DFT results

With HISS, we obtain for missing O atom with H added, near the boundary of amorphous Al$_{2}$O$_{3}$ on amorphous InGaZn$_{4}$O$_{7}$ (2.2 Å into the amorphous InGaZn4O7 from interface 1) (remark: one site in one model; the glass itself may hold the carrier; the passivant doesn't stay bonded at the defect; includes a wider rearrangement of the stack; its depth differs with its charge; the same calculation in HSE06 missed its lab check) a thermodynamic transition level ε(+3/+1) relative to the valence band maximum of amorphous InGaZn$_{4}$O$_{7}$ of 2.41 eV.
Calculations on nitrogen on the oxygen site near the interface of a-HfO$_{2}$ on a-InGaZn$_{4}$O$_{7}$ (2.7 Å into the amorphous InGaZn4O7 from interface 1) with TASK (remark: one site in one model; includes a wider rearrangement of the stack; the same calculation in HSE06 missed its lab check) yield a thermodynamic transition level ε(+3/+2) relative to the valence band maximum of amorphous InGaZn$_{4}$O$_{7}$ of 1.01 eV.